ωB97M-V//ωB97X-D3(BJ) run on gas-phase ion-pair formation e⁻ + Ge(CH2Ph)Cl3 → GeCl3⁻ + CH2Ph⁺ + e⁻ (remark: not checked against measurements) finished: minimum energy thermochemically required for the reaction at 0 K = 6.14 eV